With transition-state theory on r2SCAN+rVV10, we obtain for the reaction [C6H13S]* + Ru(tmm)(CO)3 → [C6H13S]Ru(tmm)(CO)2* + CO (Ru(tmm)(CO)3 = tricarbonyl(trimethylenemethane)ruthenium) at a full inhibitor layer of hexanethiol (bound by HexSH → C6H13S* + ½ H2; 6.1 per nm²), less one molecule per cell, on clean (111) surface of copper (1.48 nm² supercell, gas pressure 10 Pa) (remark: not checked against measurements; a structure isn't fully relaxed; from a constrained structure, not a true saddle; with estimated vibrations) an Arrhenius Ea of the reaction from the adsorbed state at 250 °C of 3.26 eV, a log10 of the prefactor of the reaction from the adsorbed state in s⁻¹ at 250 °C of 13.0, a log10 k_fwd (k_fwd in s⁻¹, adsorbed reactant) at 250 °C of -18.3 and a log10 of the reactive sticking probability at 250 °C of -31.6.
With transition-state theory on ωB97M-V//r2SCAN+rVV10, we obtain for the reaction [C4H12NSi]* + Mo(cht)(CO)3 → [C4H12NSi]Mo(cht)(CO)2* + CO (Mo(cht)(CO)3 = tricarbonyl(cycloheptatriene)molybdenum) at a full inhibitor layer of bis(dimethylamino)dimethylsilane (bound by SiMe2(NMe2)2 + H* → SiC4H12N* + C2H7N; 1.8 per nm²) on amorphous Al2O3 with 7.2 OH per nm² (1.11 nm² cell, gas at 10 Pa) (remark: not checked against measurements; a spectator ligand has slipped on or left its metal; an unconfirmed saddle; one patch of a glass that a learned potential made; the slab has a lower form; with estimated vibrations) an Arrhenius Ea of the reaction from the adsorbed state at 250 °C of 1.56 eV, a log10 k_fwd (k_fwd in s⁻¹, adsorbed reactant) at 250 °C of -3.2, a log10 of the reverse rate constant in s⁻¹ at 250 °C of 8.8 and a log10 of the reactive sticking probability at 250 °C of -15.1.
With transition-state theory on r2SCAN+rVV10, we obtain for the reaction HfCp(NMe2)3 → C11H22HfN3* + H* (by C-H scission; HfCp(NMe2)3 = (cyclopentadienyl)tris(dimethylamido)hafnium) at a full inhibitor layer of bis(dimethylamino)dimethylsilane (bound by SiMe2(NMe2)2 → SiC4H12N* + C2H6N*; 1.3 per nm²) on clean (110) surface of tungsten (1.48 nm² supercell, gas pressure 10 Pa) (remark: not checked against measurements; the inhibitors move aside, over an unknown barrier; with estimated vibrations) an Arrhenius Ea of the reaction from the adsorbed state at 250 °C of 1.25 eV, a log10 of the prefactor of the reaction from the adsorbed state in s⁻¹ at 250 °C of 8.2, a log10 k_fwd (k_fwd in s⁻¹, adsorbed reactant) at 250 °C of -3.8, a log10 of the reverse rate constant in s⁻¹ at 250 °C of 2.6 and a log10 of the reactive sticking probability at 250 °C of -16.7.
With transition-state theory on HSE06-D3(BJ)//r2SCAN+rVV10, we obtain for the reaction O-H* + HfCpCl3 → O-Hf(C5H5)Cl2* + HCl (HfCpCl3 = trichloro(cyclopentadienyl)hafnium) at a full inhibitor layer of (dimethylamino)trimethylsilane (bound by SiMe3(NMe2) + H* → SiC3H9* + C2H7N; 2.8 per nm²), less one molecule per cell, on a-SiO2 (4.1 OH/nm²) (1.45 nm² supercell, gas pressure 10 Pa) (remark: not checked against measurements; one patch of a glass that a learned potential made; the slab has a lower form; with estimated vibrations) an Arrhenius Ea of the reaction from the adsorbed state at 250 °C of 0.71 eV, a log10 k_fwd (k_fwd in s⁻¹, adsorbed reactant) at 250 °C of 5.1, a log10 of the reverse rate constant in s⁻¹ at 250 °C of 9.8, an Ea for desorption of the gaseous product (Arrhenius, 250 °C) of 0.15 eV, a base-10 logarithm of the product desorption rate constant in s⁻¹ at 250 °C of 13.0 and a log10 of the reactive sticking probability at 250 °C of -5.3.
Calculations on the reaction O-H* + HfCl4 → O-HfCl3* + HCl at a full inhibitor layer of (dimethylamino)trimethylsilane (bound by SiMe3(NMe2) + H* → SiC3H9* + C2H7N; 2.8 per nm²), less one molecule per cell, on Cu2O(100) with 5.6 bridging OH/nm² (model of native copper oxide) (1.43 nm² supercell, gas pressure 10 Pa) with transition-state theory on rev-vdW-DF2//r2SCAN+rVV10 (remark: not checked against measurements; with estimated vibrations) yield an Arrhenius Ea of the reaction from the adsorbed state at 250 °C of 1.06 eV, a log10 k_fwd (k_fwd in s⁻¹, adsorbed reactant) at 250 °C of 2.9, a log10 of the reverse rate constant in s⁻¹ at 250 °C of 11.1 and a log10 of the reactive sticking probability at 250 °C of -2.3.
Calculations on the reaction N-H* + Ru(dmpd)2 → N-Ru(dmpd)* + Hdmpd (Ru(dmpd)2 = bis(2,4-dimethylpentadienyl)ruthenium) at a full inhibitor layer of acetylacetone (enol) (bound by Hacac + NH2* → C5H7O2* + NH3; 3.4 per nm²), less one molecule per cell, on amorphous Si3N4 with 4.3 NH2 and 4.3 NH per nm² (1.16 nm² cell, gas at 10 Pa) with transition-state theory on r2SCAN+rVV10 (remark: not checked against measurements; a higher saddle may lie on the way; its edge-sharing tetrahedra may be unusually reactive; one patch of a glass that a learned potential made; the slab has a lower form; with estimated vibrations) yield an Arrhenius Ea of the reaction from the adsorbed state at 250 °C of 2.58 eV, a log10 of the prefactor of the reaction from the adsorbed state in s⁻¹ at 250 °C of 12.9, a log10 k_fwd (k_fwd in s⁻¹, adsorbed reactant) at 250 °C of -12.0 and a log10 of the reactive sticking probability at 250 °C of -24.2.
Calculations on the reaction MoO2Cl2 → MoO2Cl* + Cl* on bare CoSi2(111) slab with a Si-Co-Si top trilayer (1.10 nm² supercell, gas pressure 10 Pa) with transition-state theory on r2SCAN+rVV10 (remark: this method missed its lab check on sticking probabilities; a higher saddle may lie on the way; other bonds change too; the adsorbed molecule has a nearly broken bond) yield an Arrhenius Ea of the reaction from the adsorbed state at 250 °C of 0.15 eV, a log10 of the prefactor of the reaction from the adsorbed state in s⁻¹ at 250 °C of 12.6, a log10 k_fwd (k_fwd in s⁻¹, adsorbed reactant) at 250 °C of 11.2 and a log10 of forward reaction events per site per second at 250 °C, disregarding the reverse reaction of 4.2.
Calculations on the reaction MoCl5 → MoCl4* + Cl* at a full inhibitor layer of trimethoxy(propyl)silane (bound by Si(nPr)(OMe)3 → SiC6H15O3* + ½ H2; 1.9 per nm²) on bare Ru(0001) (1.57 nm² cell, gas at 10 Pa) with transition-state theory on optB88-vdW//r2SCAN+rVV10 (remark: not checked against measurements; an unconfirmed saddle; its electronic state is in doubt; the inhibitors move aside, over an unknown barrier; with estimated vibrations) yield an Arrhenius Ea of the reaction from the adsorbed state at 400 °C of 0.08 eV, a log10 k_fwd (k_fwd in s⁻¹, adsorbed reactant) at 400 °C of 12.6 and a log10 of forward reaction events per site per second at 400 °C, disregarding the reverse reaction of 4.1.
With transition-state theory on optB88-vdW//r2SCAN+rVV10, we obtain for the reaction GeH4 → GeH3* + H* on bare Si(100), with buckled dimers (p(2×2)) (1.18 nm² cell, gas at 10 Pa) (remark: r2SCAN+rVV10 missed its lab check on sticking probabilities; a lower path may exist) an Arrhenius Ea of the reaction from the adsorbed state at 250 °C of 0.37 eV, a log10 k_fwd (k_fwd in s⁻¹, adsorbed reactant) at 250 °C of 8.8, a log10 of the reverse rate constant in s⁻¹ at 250 °C of -7.6 and a log10 of the reactive sticking probability at 250 °C of -2.3.
With transition-state theory on optB88-vdW//r2SCAN+rVV10, we obtain for the reaction Hf(NMe2)4 → C8H23HfN4* + H* (by C-H scission; Hf(NMe2)4 = tetrakis(dimethylamido)hafnium) at a full inhibitor layer of bis(dimethylamino)dimethylsilane (bound by SiMe2(NMe2)2 → SiC6H17N2* + ½ H2; 2.0 per nm²) on clean (110) surface of molybdenum (1.54 nm² supercell, gas pressure 10 Pa) (remark: not checked against measurements; an unconfirmed saddle; the inhibitors move aside, over an unknown barrier; with estimated vibrations) an Arrhenius Ea of the reaction from the adsorbed state at 250 °C of 1.47 eV, a log10 k_fwd (k_fwd in s⁻¹, adsorbed reactant) at 250 °C of -5.1 and a log10 of the reactive sticking probability at 250 °C of -17.0.
Calculations on the reaction Ru(tmm)(CO)3 → Ru(tmm)(CO)2* + CO (Ru(tmm)(CO)3 = tricarbonyl(trimethylenemethane)ruthenium) at a full inhibitor layer of bis(dimethylamino)dimethylsilane (bound by SiMe2(NMe2)2 + H* → SiC4H12N* + C2H7N; 2.0 per nm²) on a-TiO2 (4.1 OH/nm²) (1.46 nm² supercell, gas pressure 10 Pa) with transition-state theory on HSE06-D3(BJ)//r2SCAN+rVV10 (remark: not checked against measurements; one patch of a glass that a learned potential made; with estimated vibrations) yield an Arrhenius Ea of the reaction from the adsorbed state at 250 °C of 2.04 eV, a log10 k_fwd (k_fwd in s⁻¹, adsorbed reactant) at 250 °C of -6.9, a log10 of the reverse rate constant in s⁻¹ at 250 °C of 9.8, an Ea for desorption of the gaseous product (Arrhenius, 250 °C) of 0.17 eV, a base-10 logarithm of the product desorption rate constant in s⁻¹ at 250 °C of 12.7 and a log10 of the reactive sticking probability at 250 °C of -19.1.
With transition-state theory on r2SCAN+rVV10, we obtain for the reaction N-H* + HfCl4 → N-HfCl3* + HCl on θ-TaN(0001), with a full layer of NH in the places of the next N (0.89 nm² supercell, gas pressure 10 Pa) (remark: this method missed its lab check on sticking probabilities; its electronic state is in doubt) an Arrhenius Ea of the reaction from the adsorbed state at 250 °C of 0.31 eV, a log10 of the prefactor of the reaction from the adsorbed state in s⁻¹ at 250 °C of 13.0, a log10 k_fwd (k_fwd in s⁻¹, adsorbed reactant) at 250 °C of 10.0, a log10 of the reverse rate constant in s⁻¹ at 250 °C of 6.9 and a log10 of the reactive sticking probability at 250 °C of 0.0.
Calculations on the reaction Mo(cht)(CO)3 → Mo(cht)(CO)2* + CO (Mo(cht)(CO)3 = tricarbonyl(cycloheptatriene)molybdenum) on TiN(111) with θ(O) = 1 at the next N sites and θ(H) = 1/3 on top of the O (0.93 nm² supercell, gas pressure 10 Pa) with transition-state theory on optB88-vdW//r2SCAN+rVV10 (remark: r2SCAN+rVV10 missed its lab check on sticking probabilities; a higher saddle may lie on the way) yield an Arrhenius Ea of the reaction from the adsorbed state at 250 °C of 1.56 eV, a log10 k_fwd (k_fwd in s⁻¹, adsorbed reactant) at 250 °C of -2.4, a log10 of the reverse rate constant in s⁻¹ at 250 °C of 8.1 and a log10 of the reactive sticking probability at 250 °C of -11.5.